Computed values

r2SCAN gives YFe₄P₁₂ [Im3̄, cubic] a root-mean-square band velocity at EF of 1.73 10⁵ m/s. r2SCAN gives FePdSi [P-62m] a ρ of 8.08 g/cm³, an energy relative to competing phases of 114 meV/atom, a cohesive energy Ec of 4.82 eV per atom and a DOS at EF of 0.39 per eV per atom. r2SCAN+rVV10 predicts that HgCd3Se8 [R-3] has a magnetic moment per atom of 0.00 μB per atom. r2SCAN predicts that NaCu₂Ga₈(100) surface [I4/mmm, tetragonal] has a specific surface energy of 0.81 J m⁻². r2SCAN gives CuBe₇Al [I4₁md, tetragonal] a theoretical bandgap energy of 0.00 eV. r2SCAN gives MgSb₂Se₄ [R3̄m, rhombohedral] an atomic volume of 26.4 Å3/atom. r2SCAN predicts that Ta₂BN [Cmcm, orthorhombic] has a bulk modulus K of 327 GPa. r2SCAN gives Zn₃Al [P6̄m2, hexagonal] an E_form of 0.06 eV per atom. r2SCANh predicts that BaTiOF4 [C2] has an E_form of -3.88 eV per atom. r2SCAN+rVV10 with the gap of HSE06, with independent particles gives zinc antimonite (ZnSb₂O₄) [P4₂/mbc, tetragonal] an imaginary refractive index k of the film at 193 nm of 1.15 and a refractive index n of the film at 193 nm of 1.97. HSE06 gives KMoF4 [P21/c] a theoretical bandgap energy of 4.01 eV. Boltzmann equation in r2SCAN gives Tl₆UO₁₂ [R3̄, rhombohedral] (temperature: 300) a directionally averaged lattice thermal conductivity κL at room temperature from the r2SCAN phonon BTE of 2.40 W/(m K), a κ_lat along the lowest-conductivity axis (T = 300 K, BTE, r²SCAN) of 2.21 W/(m K), a ratio of κL in the most conductive direction to that in the least conductive at room temperature (Boltzmann transport, r²SCAN) of 1.25, a r2SCAN average phonon linewidth-to-frequency ratio at room temperature of 5.3 % and a proportion of the phonon thermal conductivity due to interband tunnelling at room temperature in r2SCAN of 29 %. r2SCAN+U gives vanadium monoxide (VO) [Pmmn, orthorhombic] (remark: without scattering by spins) an a-axis lattice thermal conductivity κ_lat at room temperature (r2SCAN+U, phonon BTE) of 73.61 W/(m K), a κ_lat,b (300 K, BTE, r²SCAN+U) of 62.34 W/(m K), a κph ∥ c (300 K, BTE, r2SCAN with Hubbard U) of 55.59 W/(m K), a largest principal value of the r2SCAN+U BTE lattice thermal conductivity tensor at room temperature of 73.61 W/(m K) and a directionally averaged isotopically pure lattice thermal conductivity κ_lat at room temperature from the Boltzmann transport equation with r²SCAN+U of 63.89 W/(m K). r2SCAN gives ordered Hf₀.₅Zr₂.₅N₄(101̄) surface [P2₁/m, monoclinic] an ionization energy of 4.97 eV. r2SCAN+rVV10 gives Y₅GeTe₄ [I4/m, tetragonal] an E_form of -1.54 eV per atom. HSE06 gives AlNOF₄ [P2₁, monoclinic] a theoretical bandgap energy of 4.90 eV.